Computed values

r2SCAN-L run on Ru3InSi2 [P4/mmm] (remark: doubtful: it includes the strain energy of another functional's geometry) finished: ΔE_f = -0.36 eV per atom
HSE06 hybrid DFT run on ScMoV4 [F-43m, no. 216] finished: ΔE_f = 0.16 eV per atom
r2SCAN+SOC run on TiVRu2N2 [Imm2] finished: ΔE_f = -0.60 eV per atom
SCAN run on Co2Ga2Ge [P-3m1] finished: ΔE_f = -0.24 eV per atom
r2SCAN+D3(BJ)-ATM+SOC run on CsKGe2F6 [Pm] finished: ΔE_f = -2.64 eV per atom
SCAN run on Sc5YN6 [Pmmm] (remark: doubtful: it includes the strain energy of another functional's geometry) finished: ΔE_f = -2.16 eV per atom
AM05 run on Ca3Zr2TiN6 [C2/m, no. 12] (remark: doubtful: it includes the strain energy of another functional's geometry) finished: ΔE_f = -1.74 eV per atom
DFT (PBEsol) run on Mg2HgN2 [I4/mmm, no. 139] finished: ΔE_f = -0.36 eV per atom